## MoHgPbO₅ (space group C2/c)
DFT (r2SCAN) results
magnetization M: 0.0 μ_B/atom

## SbCl₃F₆ (space group P-1)
r2SCAN+D4 results
magnetization M: 0.0 μ_B/atom

## PtNaRbC₂ (space group P-3m1)
r2SCAN+rVV10 results
formation enthalpy: 0.0 eV atom⁻¹

## Cs2Cu4ClF11 (space group Pnn2)
DFT (r2SCAN) results
max. AM spin splitting: 0.11 eV
avg. altermagnetic splitting ΔE_avg: 0.017 eV
stabilization energy of the best altermagnetic state over the best non-altermagnetic state: 12.2 meV per magnetic atom